compound & space group & system & functional & remark & result \\
\hline
AuIn4 & I4/mmm, No. 139 & - & r²SCAN & - & D_calc 9.077 g/cm3; nearest-neighbor distance averaged over all atoms 3.116 angstrom; lattice parameter a 3.376 angstrom; unit-cell parameter c 21.07 angstrom; average nearest-neighbor distance at the 12-coordinate Au site 3.104 angstrom \\
PdRh2O4 & Fd-3m, No. 227 & keeping the CuRh2O4 lattice & GGA-PBEsol & - & nearest-neighbor distance averaged over all atoms 2.003 angstrom; average nearest-neighbor distance at the 4-coordinate Pd site 2.074 angstrom \\
lithium metaniobate & Pna21, No. 33 & +1.2% equibiaxial strain in (001) & RPBE & doubtful: it includes the strain energy of another functional's geometry & energy difference ΔE with respect to the unstrained lattice -4.914 meV/atom \\
B6N5P & Cm, No. 8 & +2% equibiaxial strain in (010) & GGA-PBEsol & doubtful & reciprocal of the direction-averaged inverse hole effective mass 0.301 m₀ \\
ordered WS0.75Se1.25 & Pm, No. 6 & +2.4% [010]/[001] shear strain & r2SCAN+rVV10 & - & reciprocal of the direction-averaged inverse hole effective mass 0.708 m₀ \\
Ti2TaMo3 & Cmmm, No. 65 & - & WC & - & DOS near E_F (about ±0.2 eV) 1.083 states/eV per atom \\
CuIn2 & R3m, No. 160 & - & SevenNet-0 (machine-learned potential) & - & volume per atom 21.2 A^3/atom \\
pyrite-type zinc diselenide & - & - & WC & - & volume per atom 20.8 A^3/atom \\
W2CoNi & P4/mmm, No. 123 & - & MACE-MPA-0 (machine-learned potential) & not the ground state & formation energy 0.22 eV atom⁻¹ \\
ordered Mo0.375W0.625N & C2/m, No. 12 & +2.4% [001] uniaxial strain, lateral dimensions fixed & GGA-PBE & - & nearest-neighbor distance averaged over all atoms 2.206 angstrom; min. N–1NN distance 2.199 angstrom; longest N–neighbour distance in the first coordination sphere 2.231 angstrom \\
Ru11Ni & P-6m2, No. 187 & - & PET-OMat-S (machine-learned potential) & - & volume per atom 13.6 A^3/atom \\
germanium(II) sulfide & R3m, No. 160 & - & DFT-LDA & - & elastic stiffness constant C33 67.97 GPa; elastic stiffness constant C44 59.73 GPa; Poisson's ratio (Hill) 0.211; v_L (polycrystal) 5.009 km/s; aggregate shear-wave velocity V_S 3.030 km/s; Debye temperature from elastic constants 374.2 K \\
Mg2CaHgO4 & R3m, No. 160 & at 10 GPa & PBE+D3(BJ) & - & volumetric change -6.307 % \\
Ta4NiS8 & P-3m1 & - & DFT-LDA & doubtful: it includes the strain energy of another functional's geometry & formation energy -1.17 eV atom⁻¹ \\
VCo8Ni3Ga4 & R-3m & - & GGA-PBE & - & volume per atom 11.6 A^3/atom \\
InScAl2N4 & P3m1, No. 156 & at 9 GPa & PET-OMat-S (machine-learned potential) & - & volume per atom 12.3 A^3/atom \\
Mo3ReS8 & Imm2 & - & PBE+D3(BJ) & - & DOS near E_F (about ±0.4 eV) 0.241 states/eV per atom \\
MgZnHf2O6 & R3, No. 146 & - & DFT-LDA & - & formation energy -3.19 eV atom⁻¹ \\
LaAl2Ge2 & P-3m1, No. 164 & - & GGA-PBEsol & - & DOS near E_F (about ±0.2 eV) 0.367 states/eV per atom; isotropically averaged Drude plasma energy 4.390 eV; ω_p (basal plane) 5.165 eV; c-axis Drude plasma frequency 2.111 eV; orientation-averaged ρλ product 17.81 10⁻¹⁶ Ω m²; ab-plane ρ × λ 13.25 10⁻¹⁶ Ω m² \\
Sn2RuTaO6 & Fm-3m, No. 225 & - & r²SCAN & - & theoretical VBM–CBM gap 0.00 eV \\
TlNaCl2 & P4/mmm, No. 123 & - & WC & - & electron effective mass 0.53 m₀ \\
Hf2Ti3NbN6 & C2/m, No. 12 & - & GGA-PBEsol & - & DOS near E_F (about ±0.4 eV) 0.404 states/eV per atom \\
TaMoS2Te2 & P-6m2, No. 187 & uniaxially strained by -1.6% along [0001] & vdW-DF-cx & - & DOS near E_F (about ±0.2 eV) 0.801 states/eV per atom; energy difference ΔE with respect to the unstrained lattice 1.381 meV/atom; stress along the uniaxial loading direction (positive for tension) -1.034 GPa \\
Cu2PI & R-3m, No. 166 & - & PET-OMat-S (machine-learned potential) & - & volume per atom 18.3 A^3/atom \\
Si5CGe4 & R3m, No. 160 & uniaxially strained by +2% along [0001] & rVV10 & - & theoretical VBM–CBM gap 0.00 eV \\
Ni2AgCuSn4 & P2/m, No. 10 & - & SevenNet-l3i5 (machine-learned potential) & - & formation energy -0.12 eV atom⁻¹ \\
diarsenic trisulfide & - & ultrathin sheet, in-plane uniaxial ε = +2%, ⊥ shortest lattice translation & PBE+D3(BJ) & - & electron affinity χ 3.42 eV \\
KLaMnO4 & P4/nmm & - & PBE+U & - & formation energy -2.60 eV atom⁻¹ \\
Ga2AlN3 & Cm & - & PBE+D3(BJ) & doubtful: it includes the strain energy of another functional's geometry & energy per atom referenced to the Imm2 atomic arrangement 2.897 meV/atom \\
Ru11Rh & Amm2 & -2.4% biaxial strain in the (010) plane & GFN1-xTB (tight binding) & - & energy difference ΔE with respect to the unstrained lattice 24.56 meV/atom; avg. in-plane stress (+ = tension) -12.43 GPa \\
ScSbSeTe2 & Cm, No. 8 & - & rev-vdW-DF2 & - & electron effective mass 0.55 m₀ \\
CsGaOSe & Pmm2 & - & GGA-PBE & - & volume per atom 26.7 A^3/atom \\